{"compound": "isolated slab with 6 metal-atom layers built from bulk ferroelectric Pca21 Hf0.5Zr0.5O2 in the (001) orientation", "system": "polar c axis, alternating Hf/Zr planes, F⁻ and H⁺ added to the positive and negative faces respectively, 1 of each per 26 Å² surface cell", "method": "r2SCAN+rVV10", "remark": "not checked against measurements", "polar displacement ratio u_mid/u_bulk (mid-film component along u_bulk) [%]": 110, "magnitude of the cation off-centring relative to the anions, parallel to the surface, at the centre of the film [Å]": 0.012, "surface-normal component of the polar displacement at mid-thickness (cations vs. anions, toward the positive face) [Å]": 0.318}
{"compound": "a free-standing (001) film of 8 cation layers cut from polar orthorhombic (Pca21) HfO2", "system": "polar axis c, 1×2 cell, with 1 × (O²⁻ added on the positive face and O²⁻ taken off on the negative face) per 52 Å² cell", "method": "r2SCAN+rVV10", "remark": "not checked against measurements", "polar displacement ratio u_mid/u_bulk (mid-film component along u_bulk) [%]": 110, "magnitude of the cation off-centring relative to the anions, parallel to the surface, at the centre of the film [Å]": 0.009, "surface-normal component of the polar displacement at mid-thickness (cations vs. anions, toward the positive face) [Å]": 0.316}